Calculated properties

* Ru3GeSi2 [P4/mmm], (110) surface, 4.2 Å film: r2SCAN meta-GGA E_vac − EF 4.70 eV
* Bi₄SY₅ (001) [I4/m, #87], 12.3 Å film: r²SCAN+SOC theoretical band gap 0.00 eV
* Si4CGe3 [P-4m2]: GFN1-xTB (tight binding) mean density of states in a window of roughly ±0.4 eV centred on EF 0.081 states/eV per atom
* AsCu₃SSe₃ [Cm, #8], Ge-on-As substitution (Ge_As), 1 in 4: PET-OMAD-S (machine-learned potential) substitution energy -0.95 eV
* USi3 [Pm-3m]: r2SCAN meta-GGA length of lattice vector a 4.007 Å [experiment: a = 4.035 Å (Cu3Au type)]
* Ag₂Al₅ [I4/mmm, #139], neutral N interstitial (Nᵢ), 35-atom cell: DFT (PBEsol) mean density of states in a window of roughly ±0.4 eV centred on EF 0.349 states/eV per atom
* ordered NbS₀.₅Se₁.₅ [P6̄m2, #187], neutral N interstitial (Nᵢ), 36-atom cell, from the pure elements: rVV10 formation energy 0.83 eV
* germanium diselenide [I4̄2d, #122], Pd-on-Ge substitution (Pd_Ge), 1 in 16: HSE06 hybrid DFT theoretical largest energy gap near the Fermi level 0.872 eV, theoretical highest occupied to lowest unoccupied eigenvalue gap 0.827 eV, net magnetic moment of the simulation cell (spin only) 2 μ_B, largest local magnetic moment (spin contribution) 0.457 μ_B [experiment: undoped GeSe2 (amorphous): optical gap = 2.24 eV (298 K, approximate)]
* CaO₄Ti₂ [Cmcm, #63], Cu-on-Ca substitution (Cu_Ca), 1 in 6: HSE06 hybrid DFT substitution energy 4.22 eV
* AlInSi₂Sr₃ [Imm2, #44]: HSE12 theoretical band gap 0.00 eV
* AgGa₂NaS₄ [I4̄, #82], neutral S on the Ag site (S_Ag), 32-atom cell: HSE06 hybrid DFT (remark: doubtful) theoretical largest energy gap near the Fermi level 1.566 eV
* orthorhombic tungsten phosphide, Bi-on-P substitution (Bi_P), 1 in 16: r²SCAN+D3(BJ) mean density of states in a window of roughly ±0.4 eV centred on EF 0.455 states/eV per atom